Calculated properties

SnNi₂Sb in P6̄m2, no. 187 was studied in PET-OMat-S (machine-learned potential), where its mean atomic volume equals 17.4 Å³/atom.

Within PET-OMat-S (machine-learned potential), Ba₄SbAsBr₂ in I4̄m2, no. 119 is found to have a mean atomic volume of 41.4 Å³/atom.

Sn₃S₃Se₂Te in P3m1, no. 156 was studied in r2SCAN+D3(BJ), where its mean atomic volume equals 25.6 Å³/atom.

Within r2SCAN, Hf2Ti4NiSb in Pm (-0.8% biaxial strain in the (100) plane) is found to have a mean atomic volume of 17.4 Å³/atom.